Simulation summary

formula; symmetry; method; electronic DOS in a window of about ±0.4 eV centered on the Fermi energy [states/eV per atom]
LaY3Te4; Cmmm, No. 65; GGA-PBEsol; 0.613